First-principles data

Task: estimate the DFT-r2SCAN result for Fe2NiIrAl (I4mm).
Answer: formation energy -0.39 eV/atom

Q: What does DFT-r2SCAN give for WGdO4Cl (C2/m, #12)?
A: The formation energy is -2.81 eV/atom.

Task: estimate the r2SCAN+rVV10 result for Sr2N (R-3m, #166).
Answer: formation energy -0.72 eV/atom

Q: What does r2SCAN+rVV10 give for SrNaSb (P-62m, #189)?
A: The formation energy is -1.03 eV/atom.

Task: estimate the r2SCAN+rVV10 result for Cd3Bi6Te2Cl8 (P-1, #2) (spin polarisation off).
Answer: formation energy -0.86 eV/atom

Q: What does DFT-r2SCAN give for Th2SbN2 (I4/mmm)?
A: The formation energy is -1.75 eV/atom.

Q: What does DFT-r2SCAN give for Ag3SbS4 (P3121, #152)?
A: The formation energy is -0.15 eV/atom.

Task: estimate the DFT-PBE result for Ru2TaLuGe2 (P-62m, #189).
Answer: formation energy -0.56 eV/atom

Task: estimate the LAK result for CaSrSi (Pnma, #62).
Answer: formation energy -0.42 eV/atom

Q: What does r2SCAN+U+rVV10 give for CrVTeBr3 (Ima2)?
A: The formation energy is -0.87 eV/atom.

Experiment gives FeCl2 (trigonal, R-3m) a formation enthalpy of -342 kJ/mol.
Q: What does r2SCAN+U give for FeCl2 (Pnnm)?
A: The formation energy is -1.19 eV/atom.

Task: estimate the DFT-HSE06 result for CsSbF6 (R-3, #148).
Answer: formation energy -2.68 eV/atom

Task: estimate the DFT-r2SCAN result for TcZr6Sb2 (P-62m, #189).
Answer: formation energy -0.59 eV/atom

Task: estimate the DFT-r2SCAN result for CuK2O2 (Ibam, #72).
Answer: formation energy -1.07 eV/atom

Task: estimate the DFT-PBE result for Cr3CsSe3 (P63/m, #176).
Answer: formation energy -0.69 eV/atom

Q: What does DFT-r2SCAN give for CuPt3NiCo (P-6, #174)?
A: The formation energy is -0.05 eV/atom.

Q: What does DFT-PBEsol give for Tl5AsS4 (Cm, #8)?
A: The formation energy is -0.27 eV/atom.

Q: What does DFT-PBE give for ZnRb4O3 (C2/c, #15)?
A: The formation energy is -1.17 eV/atom.

Q: What does DFT-r2SCAN give for Be6B2O9 (P1, #1)?
A: The formation energy is -2.83 eV/atom.

Q: What does r2SCAN+rVV10 give for TiFe7Si2 (R-3m)?
A: The formation energy is -0.26 eV/atom.

Q: What does DFT-r2SCAN give for Ni2Cs2O3 (I4/mmm, #139)?
A: The formation energy is -1.04 eV/atom.

Task: estimate the r2SCANh result for CrAs2O7 (P21).
Answer: formation energy -1.47 eV/atom

Q: What does HSEsol give for PdCs2Cl4 (P4/mmm, #123)?
A: The formation energy is -1.60 eV/atom.

Q: What does DFT-r2SCAN give for Rb2CrSnTe4 (I222)?
A: The formation energy is -0.68 eV/atom.